Simulation summary

| Formula | Space group | Theory | Result |
|---|---|---|---|
| monoclinic NbMo$_2$Pt$_2$Si$_6$ | Cm | r2SCAN | average distance from Mo to its 10 nearest neighbors 2.689 Å |
| BaMoW2Se3 | P21/m | r2SCAN | average distance from Mo to its 10 nearest neighbors 2.709 Å; average distance from W to its 10 nearest neighbors 2.707 Å |
| ZrTi2MoGe8 | C222 | r2SCAN | average distance from Mo to its 10 nearest neighbors 2.773 Å |
| monoclinic MoAl$_4$ | Cm | r2SCAN | average distance from Mo to its 10 nearest neighbors 2.696 Å |